DFT results

Calculations on SrMgO2 (Pnma) with DFT (PBE) yield a hole mass (harmonic mean over directions) of 1.010 m_e.
Calculations on Li2PtF6 (lithium hexafluoroplatinate(IV)) (P4_2/mnm, no. 136) (+1% isotropic strain within the (001) plane) with mBJ (remark: doubtful) yield a hole mass (harmonic mean over directions) of 9.257 m_e.